Relaxed structures from a DFT study of a free-standing (011) film of 8 cation layers cut from monoclinic (P21/c) HfO2; with 4 H2O taken up on each face per 37 Å² cell

They can include metastable forms, forms that only their symmetry keeps from distorting, and reference structures, such as a clean host or a free molecule. Many lattices were held, and may come from another functional. Learned potentials proposed many of the starting structures, and made any amorphous part.

A film (16 H, 16 Hf and 40 O atoms), relaxed in r2SCAN+rVV10:
72
Lattice="5.0868 0 0 0.8486 7.3276 0 0 0 31.8" pbc="T T F"
H 2.342 3.724 6.997
H 1.768 0.291 7.124
H 5.054 1.742 7.067
H 4.055 5.222 7.108
H 5.612 5.388 7.105
O 4.772 5.88 7.083
O 4.295 2.362 7.17
H 3.521 1.8 7.346
O 1.534 1.066 7.645
O 2.267 4.49 7.577
H 4.56 6.876 8.389
H 5.041 2.804 8.563
O 3.499 0.06 9.214
O 0.556 2.872 9.365
Hf 2.144 4.399 9.579
Hf 1.685 0.933 9.695
O 1.598 6.355 9.666
O 2.883 2.554 10.264
O 3.932 4.873 10.342
Hf 5.067 6.468 10.986
O 0.167 1.081 11.261
Hf 4.575 3.065 11.323
O 1.051 4.529 11.441
O 2.514 0.136 11.553
O 3.421 3.655 12.87
O 5.689 6.489 13.033
Hf 1.321 0.642 13.116
O 0.648 2.666 13.21
Hf 1.709 4.606 13.468
O 2.901 6.171 14.004
O 3.022 1.208 14.105
Hf 4.188 2.763 14.687
O 5.236 4.702 14.938
Hf 4.613 6.738 14.974
O 0.242 0.881 15.087
O 2.46 3.722 15.252
O 3.447 7.284 16.55
O 4.816 2.797 16.714
Hf 1.294 4.268 16.828
O 5.757 6.304 16.864
Hf 0.87 0.915 17.115
O 2.036 2.471 17.696
O 3.005 4.835 17.798
Hf 4.198 6.4 18.334
O 4.41 1.012 18.591
Hf 3.737 3.036 18.686
O 5.305 4.516 18.768
O 1.638 0.023 18.932
O 2.545 3.541 20.249
O 4.857 6.476 20.36
Hf 0.484 0.613 20.479
O 4.892 2.596 20.54
Hf 0.84 4.537 20.816
O 2.176 1.123 21.537
O 1.975 6.132 21.46
Hf 3.373 2.744 22.106
O 4.309 4.65 22.136
Hf 3.765 6.605 22.222
O 4.503 0.805 22.436
O 1.56 3.617 22.587
H 5.104 0.873 23.238
H 1.351 4.131 23.413
O 3.523 2.608 24.156
O 3.647 6.516 24.225
H 1.537 1.874 24.454
O 0.762 1.313 24.63
H 5.09 1.934 24.732
H 3.286 3.382 24.679
O 1.15 5.127 24.719
H 5.397 5.62 24.698
H 1.868 5.785 24.691
H 3.578 7.284 24.803

A film (16 H, 16 Hf and 40 O atoms), relaxed in r2SCAN+rVV10:
72
Lattice="5.0868 0 0 0.8486 7.3276 0 0 0 33.4" pbc="T T F"
H 2.355 3.728 7.019
H 5.057 1.741 7.097
H 4.062 5.23 7.128
H 5.618 5.396 7.122
O 4.779 5.888 7.099
H 1.774 0.291 7.153
O 4.299 2.361 7.203
H 3.525 1.799 7.381
O 2.276 4.494 7.598
O 1.54 1.066 7.674
H 4.569 6.881 8.412
H 5.049 2.804 8.589
O 3.508 0.062 9.239
O 0.565 2.874 9.39
Hf 2.152 4.401 9.601
Hf 1.694 0.934 9.723
O 1.606 6.356 9.689
O 2.891 2.556 10.29
O 3.941 4.874 10.363
Hf 5.076 6.469 11.01
O 0.175 1.082 11.286
Hf 4.584 3.067 11.346
O 1.06 4.532 11.464
O 2.521 0.133 11.577
O 3.432 3.661 12.893
Hf 1.329 0.644 13.141
O 5.698 6.49 13.057
O 0.659 2.669 13.232
Hf 1.719 4.608 13.491
O 2.908 6.173 14.032
O 3.035 1.21 14.119
Hf 4.197 2.765 14.707
O 5.244 4.703 14.961
Hf 4.624 6.743 14.994
O 0.252 0.887 15.111
O 2.467 3.718 15.274
O 3.454 7.299 16.565
O 4.822 2.798 16.738
Hf 1.298 4.273 16.847
O 5.763 6.311 16.881
Hf 0.88 0.916 17.148
O 2.041 2.48 17.724
O 3.017 4.837 17.81
Hf 4.196 6.406 18.346
O 4.404 1.02 18.626
Hf 3.754 3.047 18.688
O 5.328 4.518 18.782
O 1.636 0.023 18.948
O 2.582 3.542 20.292
O 4.855 6.432 20.355
Hf 0.455 0.614 20.522
O 4.926 2.632 20.54
Hf 0.86 4.548 20.842
O 2.004 6.136 21.446
O 2.126 1.156 21.559
Hf 3.438 2.693 22.059
O 4.382 4.656 22.214
Hf 3.789 6.648 22.203
O 4.448 0.824 22.361
O 1.666 3.632 22.647
H 1.332 3.891 23.509
H 5.145 0.603 23.772
O 3.785 2.702 24.229
O 3.52 6.686 24.216
H 4.331 1.961 24.586
H 2.723 7.118 24.586
H 4.096 3.536 24.693
O 0.258 0.561 24.762
H 4.163 5.553 25.027
H 5.536 7.245 25.064
O 4.713 4.807 25.445
H 4.497 4.8 26.381

A film (16 H, 16 Hf and 40 O atoms), relaxed in r2SCAN+rVV10:
72
Lattice="5.0868 0 0 0.8486 7.3276 0 0 0 32.9" pbc="T T F"
H 4.208 6.171 6.979
O 3.717 6.384 7.775
H 3.234 5.534 8.086
H 1.909 0.326 8.165
H 0.72 1.47 8.313
O 4.352 2.303 8.381
H 3.014 3.594 8.377
O 1.545 1.077 8.703
H 3.768 1.616 8.737
O 2.522 4.364 8.721
H 4.771 2.672 9.215
H 4.385 6.887 9.483
O 3.448 0.098 10.286
O 0.619 2.861 10.563
Hf 2.112 4.369 10.701
O 1.56 6.369 10.73
Hf 1.641 0.997 10.906
O 2.953 2.546 11.353
O 3.898 4.906 11.498
Hf 5.061 6.476 12.1
O 0.141 1.068 12.406
Hf 4.611 3.094 12.41
O 1.056 4.589 12.578
O 2.5 0.178 12.664
O 3.425 3.663 13.986
O 5.675 6.506 14.158
Hf 1.31 0.653 14.26
O 0.66 2.68 14.317
Hf 1.718 4.618 14.589
O 2.902 6.186 15.122
O 3.019 1.218 15.232
Hf 4.186 2.782 15.792
O 5.24 4.713 16.058
Hf 4.614 6.749 16.095
O 0.243 0.896 16.204
O 2.464 3.734 16.375
O 3.443 7.297 17.669
O 4.815 2.809 17.83
Hf 1.291 4.28 17.946
O 5.756 6.319 17.982
Hf 0.869 0.93 18.236
O 2.034 2.485 18.817
O 3.004 4.849 18.916
Hf 4.196 6.413 19.452
O 4.408 1.026 19.71
Hf 3.737 3.051 19.803
O 5.304 4.531 19.886
O 1.636 0.038 20.051
O 2.545 3.557 21.367
O 4.856 6.49 21.479
Hf 0.483 0.628 21.598
O 4.891 2.611 21.658
Hf 0.84 4.552 21.934
O 1.974 6.147 22.579
O 2.175 1.138 22.655
Hf 3.373 2.759 23.223
O 4.309 4.664 23.254
Hf 3.764 6.619 23.34
O 4.502 0.82 23.554
O 1.56 3.632 23.706
H 5.104 0.887 24.356
H 1.351 4.144 24.532
O 3.524 2.623 25.273
O 3.648 6.529 25.343
H 1.538 1.888 25.571
O 0.762 1.328 25.747
H 3.286 3.396 25.796
O 1.151 5.136 25.843
H 5.398 5.63 25.82
H 1.869 5.794 25.815
H 5.091 1.949 25.85
H 3.58 7.297 25.921
